Sc5IrZn4 (space group P4/mmm) / r²SCAN / lattice parameter a 3.297 Å / c 16.61 Å / density 6.240 g/cm^3 / ⟨d$_{NN}$⟩ 2.849 Å / shortest interatomic distance 2.800 Å
In$_3$Au$_6$BiSb$_2$ (space group Cm) / GGA-PBEsol / average volume per atom 23.0 Å³ per atom
ZrTi$_5$C$_6$ (space group C2/m), B at the C position (B$_{C}$) (site 1 of 2), 1 in 18 / WC / DOS near E$_F$ (about ±0.4 eV) 0.183 states/eV per atom
MnGa$_2$O$_4$ (manganese gallate) (space group C2/m) / HSE (remark: not the ground state) / lattice parameter a 11.15 Å / b-axis length 2.996 Å / c 4.991 Å / density 5.685 g/cm^3 / ⟨d$_{NN}$⟩ 1.936 Å / lattice angle β of the conventional cell 115.2 °
NiAuSnSb, (11-20) film, about 10 Å thick (on the ordered crystal's own axes), with In for the outermost Sn / rev-vdW-DF2 / DOS near E$_F$ (about ±0.2 eV) 0.553 states/eV per atom
rocksalt barium monoxide (space group Fm$\bar{3}$m), H at the O position (H$_{O}$), 1 in 16 / r²SCAN+D3(BJ) (remark: doubtful) / total spin magnetic moment of the cell 0.000 Bohr magnetons / maximum local spin moment 0.000 Bohr magnetons
Fe13Ge3 (space group Pm-3m), Co substituting for Ge, 1 in 6 / GGA-PBEsol / energy of substitution 0.62 eV
Mg$_5$SSe$_4$ (010) surface (space group Immm), 5.4 Å film / HSE / ⟨d$_{NN}$⟩ 2.604 Å / z$_{max}$ − z$_{min}$ of the slab's atomic positions 3.219 Å / shortest interatomic distance 2.498 Å
Fe$_6$GeGa (space group P$\bar{6}$m2) / MS-PBEl / net magnetization 1.64 Bohr magnetons per atom
BaCu2InS4 (space group I-42m), Al substituting for In, 1 in 4 / HISS / DOS near E$_F$ (about ±0.4 eV) 0.281 states/eV per atom
Ca$_6$CoNiMn$_2$O$_{12}$ (space group R32) / mBEEF (remark: not the ground state) / calculated electronic band gap 0.00 eV
Mg$_2$SeTe (110) surface (space group P4/mmm), 8.6 Å film / r²SCAN / electron affinity (EA) 3.76 eV
Ti$_5$In$_3$ (space group P6$_3$/mcm) / LDA / DOS near E$_F$ (about ±0.4 eV) 1.218 states/eV per atom
RaMg$_2$S$_3$ (010) surface (space group Immm), 13.0 Å film / GGA-PBEsol / ionisation energy 4.73 eV
MgCdHg2Se4 (space group I-42m), Bi substituting for Hg, 10% Bi / r²SCAN / lattice parameter a 6.180 Å / c 12.18 Å / average bond length at the dopant site (4 nearest neighbors) 2.834 Å / change in average atomic volume 1.954 %
TiPt4Se10 (space group P-3m1) / GFN1-xTB (tight binding) / DOS near E$_F$ (about ±0.4 eV) 0.629 states/eV per atom